{"compound": "the reaction NH2* → NH* + H* on Si-terminated Mo5Si3(110)", "method": "r2SCAN+rVV10//rev-vdW-DF2", "remark": "not checked against measurements", "reaction energy at infinite separation of the adsorbed species [eV]": -0.23}
{"compound": "bare hexagonal La2O3(0001)", "system": "ordered monolayer of the phosphonic acid C18H39O3P (R-PO(OH)2 → RPO3H* + H*, R = octadecyl, H* on a surface anion), 2.99 molecules per nm², 2 per cell", "method": "rev-vdW-DF2", "remark": "protons moved, so the layer isn't quite the equation's product; includes a rearrangement of the surface", "gauche defect count of the molecular tails [per cell]": 0, "mean number of adsorbate–substrate bonds [per molecule]": 7, "average O(molecule)–La(surface) bond distance [Å]": 2.71}
{"compound": "amorphous InGaZnO_x (In/Ga/Zn molar ratio 3/1/1)", "system": "O atom (bonded to 2 In and 1 Ga; 2.80 Å from the defect) at an O vacancy with one H 2.9 Å away (charge -1; as H on metal; the missing O was bonded to 2 In, 1 Ga and 1 Zn; the metals nearest to the vacant site are Ga at 1.4 Å, In at 2.0 Å, In at 2.2 Å, Zn at 2.4 Å and Ga at 3.2 Å)", "method": "DFT (r2SCAN)", "remark": "such values missed their lab check; a learned potential made the glass; the structure isn't a minimum in HSE06; it may ionize in a larger cell; metals trap two of the electrons, and in HSE06 such forms are almost never as stable as charge +1", "C_Q(¹⁷O) [MHz]": 5.15, "quadrupole asymmetry parameter η": 0.30}
{"compound": "tetragonal Ta4N5", "space_group": "I4/m", "system": "point defect Pt_N, most stable of the symmetry-inequivalent sites, chemical-potential limits from the pure elements or the onset of spontaneous vacancies, other compounds neglected", "method": "RPBE on r2SCAN geometries", "remark": "not checked against measurements", "solution energy of Pt under Ta-rich conditions, relative to bulk Pt [eV]": 1.69, "solution energy of Pt under N-rich conditions, relative to bulk Pt [eV]": 3.10}
{"compound": "reaction Si3H8* → SiH3SiH2* + SiH3* on Si-terminated tetragonal MoSi2(112) precovered with 8.1 Cl per nm²", "system": "supercell area of 1.24 nm²", "method": "harmonic transition-state theory on rev-vdW-DF2", "remark": "this method missed its lab check on clean surfaces' barriers; the surface itself rearranges; the layer has a lower arrangement that the search missed; the layer rearranges into a higher form than its reference, and a lower one may exist; may include a further rebuilding of the surface; DFT didn't follow the whole path", "base-10 logarithm of the forward reaction rate constant in s⁻¹ at 200 °C": -17.6, "base-10 logarithm of the forward reaction rate constant in s⁻¹ at 300 °C": -12.5, "base-10 logarithm of the forward reaction rate constant in s⁻¹ at 400 °C": -8.9}
{"compound": "the transition state of the gas-phase ligand exchange SiF4 + AlI3 → SiF3I + AlFI2", "system": "singlet path", "method": "ωB97X-D3(BJ)", "imaginary frequency magnitude [cm-1]": 82, "Hirshfeld group charge Q of the atoms originating from the first reactant [e]": -0.10}
{"compound": "reaction 1/2 [ScBr3]2(g) + 5/4 Si2H6(g) → ScSi(s) + 3/2 SiBr2(g) + 15/4 H2(g)", "method": "RPBE//rev-vdW-DF2", "remark": "this method missed its lab check, putting depositions too far uphill", "ZPE-uncorrected reaction energy (electronic energies only) [eV]": 3.23, "Gibbs free energy change at 200 °C for gaseous reactants and products each at 1 bar [eV]": 1.11, "Gibbs free energy change at 300 °C for gaseous reactants and products each at 1 bar [eV]": 0.71, "Gibbs free energy change at 400 °C for gaseous reactants and products each at 1 bar [eV]": 0.31}
{"compound": "zinc-blende GeSi", "system": "point defect Pd_Ge", "method": "r2SCAN with HSE06 band edges", "remark": "less sure for a partly filled d or f shell", "charge-state transition level (+/0) referenced to the VBM [eV]": 0.21, "donor ionization energy (+/0) [eV]": 0.89}
{"compound": "the gas-phase dissociation GeCl2(CO)⁻ (in loosely held pieces) → GeCl2⁻ + CO", "method": "ωB97M-V//ωB97X-D3(BJ)", "remark": "not checked against measurements", "dissociation energy D_0 [eV]": 0.11}
{"compound": "reaction (Cp)* → cyclo[CCHCHCHCH]* + H* on Si-terminated PtSi(011) (axes b < a < c) precovered with 15.8 Si per nm²", "system": "supercell area of 1.58 nm²", "method": "r2SCAN+rVV10//rev-vdW-DF2", "remark": "the same calculation in rev-vdW-DF2 missed its lab check on clean surfaces' barriers; the surface itself rearranges; the layer rearranges into a lower form than its reference; an adsorbed state may be short-lived; the search may have missed a lower arrangement of the layer", "reverse barrier height, E_b,rev, from products at infinite separation on the surface [eV]": 1.72}
{"compound": "diamond cubic silicon", "system": "point defect Ru_i, uncharged, 2 unpaired e⁻", "method": "PBEsol (partly with r2SCAN force constants) + T-matrix", "remark": "not checked against measurements; leaves out scattering by the defect's spin or reorientation; from a small supercell, whose images affect the defect strongly", "frequency of the lowest phonon-scattering resonance, sharp or broad, determined from scattering phase shifts [THz]": 4.4}
{"compound": "gas-phase dissociative electron attachment e⁻ + Ta(CH2SiMe3)Cl4 → Ta(CH2SiMe3)Cl3 + Cl⁻", "method": "r2SCAN-D4//ωB97X-D3(BJ)", "remark": "not checked against measurements", "thermochemical reaction threshold ΔE(0 K) [eV]": 0.47}
{"compound": "gaseous WCl5(NH2)", "system": "name: amidopentachlorotungsten", "method": "binary-encounter-Bethe (BEB) theory on G0W0 levels//ωB97X-D3(BJ)", "remark": "not checked against measurements", "total cross section for ionization by electron impact at 100 eV [Å²]": 24.1, "total cross section for ionization by electron impact at 200 eV [Å²]": 18.7, "total cross section for ionization by electron impact at 500 eV [Å²]": 10.7, "total cross section for ionization by electron impact at 1000 eV [Å²]": 6.45}
{"compound": "amorphous form of In2O3", "system": "In atom (bonded to 4 O; to 5 O without the defect; 2.43 Å from the defect) at an O vacancy (charge +2; the missing O was bonded to 3 In; nearest metals In at 2.3 Å, In at 2.4 Å, In at 3.3 Å, In at 3.4 Å and In at 4.0 Å)", "method": "DFT (r2SCAN)", "remark": "not checked against measurements; a learned potential made the glass; includes a lasting rearrangement of the glass; without the cell's charged background, about 0.2 eV higher per unit of positive charge; with the core hole its sign may differ", "initial-state ΔBE(In 1s) vs. the In mean in the defect-free film [eV]": 0.04, "In 1s BE shift (initial state only, same atom, defective minus pristine) [eV]": 0.25}
{"compound": "bare α-quartz SiO2(0001) reconstructed with surface Si-O-Si bridges", "system": "band of the antisymmetric C-H stretch of CH3 bonded to N (the higher in wavenumber of 2 such; one mode per cell) at the reacting site after the step SiMe3(NMe2) → SiMe3* + NMe2*, 1.4 nm² surface cell", "method": "DFT (PBEsol)", "remark": "not checked against measurements; the product may have lower forms; rough, from few k-points", "absolute IR intensity A per cell (E ∥ surface, both directions summed) [km/mol]": 4.8}
{"compound": "rutile GeO2", "space_group": "P42/mnm", "system": "W on Ge's site, net spin 0 μB at charge +2 and 1 μB at charge +1", "method": "DD-r2SCAN", "offset ΔQ of the potential energy curve minima for charge states +2 and +1 [amu^½ Å]": 1.24, "maximum displacement of any atom between the q = +2 and q = +1 geometries [Å]": 0.08}